Calculated properties

When a Ga atom (bonded to 4 O; 3.97 Å from the defect) at interstitial H (charge +1; as a hydroxyl; nearest metals Ga at 2.4 Å, Zn at 2.6 Å, Zn at 2.6 Å, Ga at 2.6 Å and Zn at 2.7 Å) in amorphous gallium-zinc oxide (1:1 Ga:Zn) is calculated with r2SCAN meta-GGA (remark: not checked against measurements; a learned potential made the glass; without the cell's charged background, about 0.2 eV higher per unit of positive charge; with the core hole its sign may differ), the ΔEB(Ga 1s, initial state) with respect to the pristine-film Ga average is 0.43 eV and the initial-state Ga 1s core-level binding energy shift relative to the same atom in the defect-free structure is 0.04 eV.
When Co substituting for Ni at the coincidence interface of NiAl(110) with Si-terminated 3C-SiC(111) (substituting on the most open Ni site, one solute atom per 1.16 nm², matched at 10:14 surface cells, rotated by 10.9°, SiC strained by 1.4% and -0.6%) is calculated with r2SCAN meta-GGA (remark: not checked against measurements; an idealized interface, with no sites tried inside the SiC), the segregation energy from substitutional solution in the NiAl bulk (negative when the solute is bound) is -0.01 eV.
When the aqueous cleavage of the Si-C bond of SiF3-CH2NH2 (a cluster model of a low-k film, as made or after a plasma) by acid hydrolysis with H3O⁺ (3 further explicit waters, etchant at 1 mol/L, associative path) is calculated with r2SCAN-D4/SMD//B3LYP-D4 (remark: this method missed its lab check; the change with temperature is unreliable), the log10(k_Eyring/s⁻¹) per bond at 80 °C with 1 mol/L etchant is -4.4 and the log10(k_Eyring/s⁻¹) per bond at 160 °C with 1 mol/L etchant is -1.4.
We ran r2SCAN molecular dynamics on one impact of a neutral 25 eV Ar atom on α-cristobalite SiO2(101) with 4.9 OCH3 per nm² (incident along the normal, aimed at a point 0.1 Å from the highest Si atom, on a line that passes 1.24 Å from H 1.9 Å above the top and 1.33 Å from C 0.8 Å above the top, slab at 0 K, at the moment of the greatest force on the projectile) (remark: one trajectory, not a mean) and found that its force acting on the projectile is 19.3 eV/Å, its d(projectile–nearest O) is 1.75 Å and its projectile position along the inward surface normal, with the highest host atom as zero is -1.36 Å.
We ran r2SCAN+rVV10 on one Y atom on suspended single-layer 1H-MoSe2 with a vacancy cluster of one Mo plus its six nearest-neighbour Se atoms (remark: this method missed its lab check; the empty opening is metastable) and found that its binding strength at the deepest site, measured from the isolated atom (positive if bound) is 7.92 eV, its energy of the transition state for crossing the sheet, with the free atom as zero is -7.75 eV, its adsorption energy at the most stable site relative to bulk Y, negative if more stable than the bulk is -3.58 eV, its energy at the through-sheet saddle point with respect to bulk yttrium is -3.42 eV, its ΔE_min (ref. adatom on pristine sheet) is -5.76 eV and its relative energy of the pass-through transition state (zero: adatom on pristine sheet) is -5.60 eV.
When a pair made of an O monovacancy and F substituting for O (V_{O}–F_{O}) in hafnon (hafnium(IV) silicate) (charge -2, spin 1/2, about Cs symmetry, nucleus: Si with 2 O at 1.75 Å and 1 Hf at 2.51 Å, 2.51 Å from the atom with the most spin) is calculated with DD-PBE0 on HSE06 geometries (remark: the isotropic part lacks core polarization), the ²⁹Si isotropic hyperfine coupling constant is 78.6 MHz and the axial component b of the ²⁹Si hyperfine tensor (A∥ = a + 2b) is -17.4 MHz.
We ran HSE06 on r2SCAN geometries on an In atom (bonded to 6 O; 3.80 Å from the defect) at an O vacancy holding one H (charge -1; as H on metal; the missing O was bonded to 3 In; nearest metals In at 2.1 Å, In at 2.2 Å, In at 2.3 Å, Zn at 3.1 Å and Zn at 3.2 Å) in amorphous indium-zinc oxide (1:1 In:Zn) (remark: such values missed their lab check, which had only other elements; a learned potential made the glass; it may ionize in a larger cell; metals trap two of the electrons, and in HSE06 such forms are almost never as stable as charge +1) and found that its ¹¹⁵In NQCC (C_Q) is -80 MHz.
We ran PBEsol (partly with r2SCAN force constants) + T-matrix and Boltzmann transport on Mn on Hf's site in monoclinic HfO2 (space group P21/c) (charge -2, 5 unpaired electrons, no free-carrier scattering, 1e20 defects/cm³, averaged over directions) (remark: the same calculation in r2SCAN missed its lab check on dopants that give free carriers; leaves out scattering by the defect's spin or reorientation; the host's anharmonic force constants fit less well than usual) and found that its lattice thermal conductivity at room temperature with defect scattering from the mass difference only is 12.4 W/m-K.
When the band of the bend of CH bonded to two C and Rh (mixed with the in-plane vibration of H bonded to three Rh; the 6th highest in wavenumber of 6 such; 5 modes per cell) at the reacting site before the step C5H5* + H* → CpH (earlier: CpH dissociates at a bond to H) on adsorbate-free Rh(111) (1.0 nm² cell) is calculated with r2SCAN+rVV10 (remark: not checked against measurements), the per-cell infrared absorption intensity for light polarized normal to the surface is 20 km/mol.
We ran harmonic transition-state theory on RPBE//rev-vdW-DF2 on H loss from adsorbed SiH2Cl2 to give SiHCl2* and H* on the Ni/Si termination of NiSi(111) after preadsorption of 1.7 CH2CHCH2/nm² (1.16 nm² cell) (remark: the saddle is mainly another motion than the bond's breaking; the reactant is unbound in this method, so this means little) and found that its lg(k_fwd/s⁻¹) at 200 °C is 8.2, its lg(k_fwd/s⁻¹) at 300 °C is 8.8 and its lg(k_fwd/s⁻¹) at 400 °C is 9.2.
We ran r2SCAN+rVV10//rev-vdW-DF2 on the surface reaction AlH(CH3)2_ads → AlH(CH3)_ads + CH3_ads at the Al/Ru-terminated (110) surface of RuAl (remark: this method puts whole depositions too far uphill; the slab's lower magnetic state isn't used) and found that its reaction energy with each species adsorbed separately is -0.47 eV.
We ran r2SCAN on r2SCAN+rVV10 geometries on a surface Si atom (bonded to 2 Si and Ge, and to N of the adsorbate; 0.6 Å below the adsorbate-free surface's top heavy atom) beside intact adsorbed HNMe2 on bare Si0.5Ge0.5(100) slab with surface dimers buckled in a p(2 × 2) pattern (coverage 0.82 per nm²) (remark: one random arrangement of the alloy) and found that its ground-state Bader charge of Si is 0.32 e and its net Bader charge of the core-ionized silicon atom, core-hole charge included is -0.43 e.
We ran r2SCAN meta-GGA on niobium on the silicon sublattice at the Si-core 90° Shockley partial dislocation in carborundum (space group #216) (Burgers vector 1/6⟨112⟩, line along ⟨110⟩, glide plane (111), core structure: glide set, with the double-period reconstruction, one defect per 12.3 Å of line) (remark: this method missed its lab check in Si) and found that its Eb to the dislocation (q = +1, Eb > 0 attractive) is 0.96 eV.
We ran HSE06 hybrid DFT on vanadium substituting for Y in YAG (yttrium aluminium garnet) (space group #230) (remark: less sure for a partly filled d or f shell; the host's gap may be too narrow; this method missed its lab check) and found that its E(+/2+) - E_VBM is 0.75 eV, its E_CBM - E(+/2+) is 5.53 eV, its E(0/+) - E_VBM is 1.82 eV, its E_CBM - E(0/+) is 4.46 eV, its E(-/0) - E_VBM is 4.41 eV and its E_CBM - E(-/0) is 1.87 eV.
We ran binary-encounter-Bethe (BEB) theory on Hartree-Fock orbitals with an ωB97M-V threshold on gaseous BCl2(OiPr) (name: dichloro(isopropoxy)borane) (remark: this method missed its lab check) and found that its maximum total electron-impact ionization cross section is 16.3 Å².
When Ag in an interstitial position (Ag_{i}) in molybdenum hemicarbide (space group #60) is calculated with PBEsol on r2SCAN geometries (remark: not checked against measurements), the heat of solution of Ag from bulk silver is 6.85 eV.